| crystal | space group | case | functional | remark | result | observed |
|---|---|---|---|---|---|---|
| orthorhombic LaTiO$_{3}$ | Pnma | - | HSE12s | - | electronic DOS in a window of about ±0.4 eV centered on the Fermi energy 0.292 states/eV per atom | - |
| PdAu$_{14}$In | Amm2 | - | optPBE-vdW | - | electronic DOS in a window of about ±0.4 eV centered on the Fermi energy 0.288 states/eV per atom | - |
| ZrPd$_{6}$Si$_{4}$ | P-6m2 | - | SCAN+rVV10 | - | electronic DOS in a window of about ±0.4 eV centered on the Fermi energy 0.375 states/eV per atom | - |
| Ca$_{3}$ZnO | R-3m | chlorine at the oxygen position (Cl$_{O}$), substituted fraction x = 1/7 | GGA-PBEsol | - | electronic DOS in a window of about ±0.4 eV centered on the Fermi energy 0.638 states/eV per atom | - |
| LaTiSnO$_{6}$ | I-4 | - | SCAN | - | electronic DOS in a window of about ±0.4 eV centered on the Fermi energy 0.663 states/eV per atom | - |
| Zr$_{2}$Pd$_{3}$NiAl$_{2}$ | P3m1 | - | SCAN+rVV10 | - | electronic DOS in a window of about ±0.4 eV centered on the Fermi energy 0.527 states/eV per atom | - |
| L12 Fe$_{3}$Ga | - | - | HSE06 | - | electronic DOS in a window of about ±0.4 eV centered on the Fermi energy 0.537 states/eV per atom; DOS spin polarization near E$_{F}$ -53.99 %; largest on-site spin moment 2.987 μB | Fe3Ga (Fm-3m): ordered moment = 2.18 μB (for Fe, 298 K, site D) |
| Ga7Al3 | P-1 | neutral Ga-on-Al antisite (next to 2 Al and 10 Ga), 30-atom cell | GGA-PBEsol | doubtful | electronic DOS in a window of about ±0.4 eV centered on the Fermi energy 0.353 states/eV per atom | - |
| Ru$_{2}$B$_{3}$ | P6$_{3}$/mmc | tantalum at the ruthenium position (Ta$_{Ru}$), substituted fraction x = 1/16 | LDA | - | electronic DOS in a window of about ±0.4 eV centered on the Fermi energy 0.241 states/eV per atom | - |
| Nb$_{5}$Te$_{4}$ | I4/m | aluminum at the niobium position (Al$_{Nb}$) (7-fold site), x_Al = 20% | OFR2 | - | electronic DOS in a window of about ±0.4 eV centered on the Fermi energy 0.544 states/eV per atom | - |
| Pt3NiAl4 | P4/mmm | neutral Pt vacancy (14-fold site), 32-atom cell | vdW-DF2 | - | electronic DOS in a window of about ±0.4 eV centered on the Fermi energy 0.350 states/eV per atom | - |
| Hf2Pt3Se5Te5 | Cm | Cl substituting for Se (site 1 of 5), 1 in 10 | rVV10 | doubtful: it relaxed to a cell whose proportions differ from the given one's by over 8% | electronic DOS in a window of about ±0.4 eV centered on the Fermi energy 0.327 states/eV per atom | - |
| Sc$_{2}$ZrAlC | P4/mmm | phosphorus at the carbon position (P$_{C}$), substituted fraction x = 1/6 | LDA | - | electronic DOS in a window of about ±0.4 eV centered on the Fermi energy 0.440 states/eV per atom | - |
| Sc4SiTe3 | I4/mmm | Ni substituting for Si, 1 in 4 | HSE06 | - | electronic DOS in a window of about ±0.4 eV centered on the Fermi energy 0.331 states/eV per atom | - |
| CaV$_{2}$O$_{4}$ | Cmcm | cadmium at the vanadium position (Cd$_{V}$), substituted fraction x = 1/12 | GGA-PBEsol | - | electronic DOS in a window of about ±0.4 eV centered on the Fermi energy 0.522 states/eV per atom | - |
| Rh$_{3}$Bi$_{2}$S$_{2}$ | R-3m | neutral rhodium vacancy (V$_{Rh}$), calculated in a cell of 28 atoms | GGA-PBEsol | - | electronic DOS in a window of about ±0.4 eV centered on the Fermi energy 0.486 states/eV per atom | - |